DFT results

Mg₂RhPt (space group P4/mmm)
functional: r2SCAN
imaginary part of the dielectric constant due to interband transitions at 0.5 eV: 45
imaginary part of the dielectric constant due to interband transitions at 0.75 eV: 43
imaginary part of the dielectric constant due to interband transitions at 1 eV: 44
imaginary part of the dielectric constant due to interband transitions at 1.25 eV: 29
imaginary part of the dielectric constant due to interband transitions at 1.5 eV: 23
imaginary part of the dielectric constant due to interband transitions at 2 eV: 17

Ba₂BiScO₆ (space group Fm3̄m)
functional: r2SCAN
elastic tensor component C11: 259 GPa
elastic tensor component C12: 77.1 GPa
elastic tensor component C44: 87.0 GPa

Yb₃Cu₄Ge₄ (space group Immm)
functional: r2SCAN
magnitude of ms(Yb) with SOC: 0.23 μ_B
net spin moment μS from a spin-orbit calculation: 0.74 μB per formula unit

MgSn₂Br₆ (space group C2/m)
functional: r²SCAN+rVV10
distance between the nearest magnesium and bromine atoms: 2.61 Å
distance between the nearest tin and bromine atoms: 2.83 Å

scheelite-type YAsO4 (space group I41/a)
functional: r2SCAN
me*: 0.53 m_e

K3ReClF6 (space group P4/mbm)
functional: r²SCAN shifted to the HSE06 gap
optical absorption edge at 1 μm⁻¹ (direct transitions only): 6.09 eV
calculated absorption onset relative to the band gap: 1.97 eV
optical absorption edge at 10 μm⁻¹ (direct transitions only): 7.92 eV
linear absorption coefficient (direct transitions, 589 nm): 0.00 per μm
theoretical maximum power conversion efficiency of a 0.5 μm thick solar cell from direct absorption: 0.0 %

YAt₂Br (space group C2/m)
functional: r²SCAN with spin–orbit coupling
magnitude of the valence-band spin splitting: 0.00 meV
valence-band spin-splitting coefficient α: 0.00 eV Å
conduction-band spin splitting: 0.00 meV
spin-splitting coefficient αCB: 0.00 eV Å

AsPS₃ (space group Ima2)
functional: r²SCAN+rVV10 shifted to the HSE06 gap
n (E ∥ a, λ = 589 nm): 2.68
nb(589 nm): 2.42
nc(589 nm): 2.53

HfNiSb (space group F4̄3m)
functional: r2SCAN
N_5d(EF) of Hf in states/(eV·Hf atom): 0.80
N_3d(EF) of Ni in states/(eV·Ni atom): 0.38
N_5s(EF) of Sb in states/(eV·Sb atom): 0.015
N_5p(EF) of Sb in states/(eV·Sb atom): 0.16

K₄Al₂Nb₁₁O₂₀F (space group I4/mmm)
functional: r2SCAN
calculated Eg^dir: 0.79 eV

CaP₄ (space group P2₁/c)
functional: r2SCAN
energy above hull (E_hull): 12 meV atom⁻¹
energy of cohesion: 3.72 eV per atom
D_calc: 2.35 g/cc

ScZrCS (space group P63mc)
functional: r2SCAN
heat of formation: -1.5 eV per atom

orthorhombic PdS₂
functional: r²SCAN+rVV10
elastic tensor component C44: 5.0 GPa
elastic tensor component C55: 8.2 GPa
elastic tensor component C66: 65.2 GPa

Gd₃Cu₃Sb₄ (space group I4̄3d)
functional: r2SCAN
average net Bader charge per Gd atom: 1.59 e
average net Bader charge per Cu atom: -0.44 e
average net Bader charge per Sb atom: -0.86 e

Sr₂HfO₄ (space group I4₁/acd)
functional: HSE06
calculated Eg^dir: 5.59 eV
calculated band gap including spin-orbit coupling: 5.54 eV
calculated smallest direct gap including spin–orbit coupling (SOC): 5.54 eV

KCdScBr₆ (space group P3̄1c)
functional: r²SCAN+rVV10
potassium 3p occupation number per atom: 6.0
occupied K 3p band center relative to the valence band maximum: -11.73 eV
cadmium 4d occupation number per atom: 10
occupied Cd 4d band center relative to the valence band maximum: -6.84 eV
scandium 3d occupation number per atom: 1.5
bromine 4p occupation number per atom: 5.5

Fe₃Ni₆Ge (space group P2₁/m)
functional: r2SCAN
mean atoms-in-molecules (AIM) basin volume for Fe: 10.7 Å³
mean atoms-in-molecules (AIM) basin volume for Ni: 11.3 Å³
mean atoms-in-molecules (AIM) basin volume for Ge: 12.7 Å³

ScCu4Zn8 (space group I4/mmm)
functional: r2SCAN
cell volume per atom: 14 Å^3/atom

Tl₃BeCl₅ (space group I4/mcm)
functional: r²SCAN+rVV10
electron effective mass in the ab plane: 0.60 m_e
electron effective mass along the c axis: 1.0 m_e

CaPaMo2O8 (space group I-4)
functional: r²SCAN+U
D_calc: 6.65 g/cc

K₃Au₅Tl (space group Imma)
functional: r2SCAN
DOS at EF with SOC: 0.29 per eV per atom

Sc₄PdGa₁₂ (space group Im3̄m)
functional: r2SCAN
plasma frequency: 3.36 eV
Fermi-surface rms average of vF: 5.74 ×10⁵ m/s
ρ0λ product: 27.2 ×10⁻¹⁶ Ω m²

Sc₇Pd₂TeSe (space group Imm2)
functional: r2SCAN
abs. cross section per particle volume (small sphere in water, 400–700 nm): 21 μm²/μm³
abs. cross section per particle volume (small sphere in water, 700–1350 nm): 6.5 μm²/μm³

Hf₂PtGe₂ (space group C2/m)
functional: r2SCAN
reflectivity (450 nm): 51 %
reflectivity (550 nm): 50 %
reflectivity (633 nm): 50 %
reflectivity (650 nm): 50 %

La₃IrGa₃Ge₂ (space group P6̄2m)
functional: r2SCAN
real part ε1 of the complex permittivity for 633 nm light: 11
imaginary part of the relative permittivity at 633 nm: 23

C₈H₁₇N₃O₄ (space group P2₁)
functional: r²SCAN+rVV10
mean atoms-in-molecules (AIM) basin volume for C: 7.0 Å³
mean atoms-in-molecules (AIM) basin volume for H: 5.4 Å³
mean atoms-in-molecules (AIM) basin volume for O: 16.0 Å³
mean atoms-in-molecules (AIM) basin volume for N: 13.8 Å³

Sb₃SeBr₇ (space group P3m1)
functional: r²SCAN+rVV10
electric field gradient Vzz at Sb: -12.1 ×10²¹ V/m²
EFG asymmetry parameter η at the Sb site: 0.04
modulus of the antimony nuclear quadrupole coupling e²Qq/h: 159 MHz
maximum antimony nuclear quadrupole resonance (NQR) frequency: 47.8 MHz
electric field gradient Vzz at Se: -1.04 ×10²¹ V/m²
EFG asymmetry parameter η at the Se site: 0.00

Na₃V(BO₃)(PO₄) (space group P2₁/m)
functional: r²SCAN+U
distance between the nearest boron and oxygen atoms: 1.33 Å
distance between the nearest phosphorus and oxygen atoms: 1.53 Å
distance between the nearest vanadium and oxygen atoms: 1.93 Å
distance between the nearest sodium and oxygen atoms: 2.23 Å

ZnGa2Sn2 (space group P4/mbm)
functional: r2SCAN
DOS at EF with SOC: 0.41 per eV per atom

Hf6ZnBi2 (space group P-62m)
functional: r2SCAN
remark: metallic, and in good metals electrons carry most of the heat
K/G: 1.90
longitudinal sound velocity: 3.87 km s⁻¹
transverse sound velocity: 2.15 km s⁻¹
average sound speed v_avg: 2.40 km s⁻¹
TD: 255 K
minimum phonon thermal conductivity: 0.58 W/(m K)

K₃La(BO₃)₂ (space group Pnnm)
functional: r2SCAN
effective mass of electrons along the crystallographic a axis: 0.44 m_e
electron effective mass along [010]: 0.67 m_e
electron effective mass along the c axis: 0.67 m_e

Pb2As2O7 (space group C2/m)
functional: r2SCAN
heat of formation: -1.4 eV per atom